Simulation summary

crystal & case & functional & remark & slab energy in excess of the bulk crystal and free H$_{2}$O at 0 K, divided by the total area of both surfaces [J/m^2] & energy above the monoclinic bulk (space group P21/c), with H$_{2}$O referenced to the free molecule at 0 K [meV per cation] \\
\hline
freestanding (001)-oriented HfO$_{2}$ thin film 4 cation layers thick, cut from the ferroelectric orthorhombic Pca2_1 phase & polar axis c, with 2 H2O taken up on each face per 26 Å² cell & PBEsol on r²SCAN+rVV10 geometries & not checked against measurements; includes the effect of the field from its faces' net charge; it may have no barrier to the lower form; only metastable & -0.022 & 50.9 \\